First-principles data

Formula; Symmetry; Functional; V/N [Å3/atom]
potassium copper zinc fluoride (K4CuZn3F12); Im-3m, No. 229; r2SCAN; 13.2